the reaction Ru(CH2CHCHCH2)(PhEt)* → Ru(CH2CHCHCH2)* + PhEt* on Ru(0001) precovered with 3.8 NH per nm² (1.59 nm² cell, PhEt: ethylbenzene) was studied in harmonic transition-state theory on r2SCAN+rVV10//rev-vdW-DF2 (remark: the same calculation in rev-vdW-DF2 missed its lab check on clean surfaces' barriers; may be too fast, as any rise to the separated fragments isn't counted), where its log10 of the probability of reaction per impinging gas molecule at 300 °C, provided the layer does not block it equals 0.0.
Within harmonic transition-state theory on RPBE//rev-vdW-DF2, the I-transfer step from adsorbed Al(CH3)I2 to the Mo(110) surface, Al(CH3)I2* → Al(CH3)I* + I* (remark: the path may not begin at the reactant's pose) is found to have a log10 of the reaction probability per incident gas molecule at 300 °C of -5.2.
Within harmonic transition-state theory on RPBE//rev-vdW-DF2, the reaction RhCl(CO)2* → Rh(CO)2* + Cl* on Rh(111) precovered with 7.9 CO per nm² (1.01 nm² cell) (remark: the barrier may be too high, as the path starts above the reactants' lowest state; the layer rearranges into a higher form than its reference, and a lower one may exist; any barrier to entering the layer is left out; may be too fast, as any rise to the separated fragments isn't counted) is found to have a log10 of the probability of reaction per impinging gas molecule at 300 °C, provided the layer does not block it of -8.4.
Within harmonic transition-state theory on RPBE//rev-vdW-DF2, the reaction Cu(hfac)2* → Cu(hfac)* + hfac* on Al-terminated θ-CuAl2(001) precovered with 1.1 hfac per nm² (1.83 nm² cell, hfac: hexafluoroacetylacetonate) (remark: the layer rearranges into a higher form than its reference, and a lower one may exist; only an estimate, as no saddle converged; may be too fast, as any rise to the separated fragments isn't counted) is found to have a log10 of the probability of reaction per impinging gas molecule at 300 °C, provided the layer does not block it of 0.0.
the reaction HCl* → Cl* + H* on Si-terminated tetragonal MoSi2(112) precovered with 14.5 O per nm² (1.24 nm² cell) was studied in harmonic transition-state theory on RPBE//rev-vdW-DF2 (remark: the layer has a lower arrangement that the search missed; the surface itself rearranges; the layer rearranges into a higher form than its reference, and a lower one may exist; may include a further rebuilding of the surface), where its log10 of the probability of reaction per impinging gas molecule at 300 °C, provided the layer does not block it equals -10.6.